Calculated properties

Q: What does PBEsol ΔSCF on r2SCAN+rVV10 geometries give for a surface Mo atom (bonded to 10 Mo, and to N and Ta of the adsorbate; 0.2 Å above the adsorbate-free surface's top heavy atom; one of 3 alike) beside intact adsorbed Ta(NMe2)5 on clean Mo(110) (coverage = 0.89/nm2) (remark: its lab check passed, but had no case like this; partly dissociated, with a bond stretched by over 18%; at best metastable, as a reacted form is lower)?
A: The Mo 3d5/2 binding energy (referenced to the Fermi level, calibrated to one measured line) is 227.79 eV and the binding energy offset of the molybdenum 3d5/2 photoemission peak from the substrate's own peak is -0.11 eV.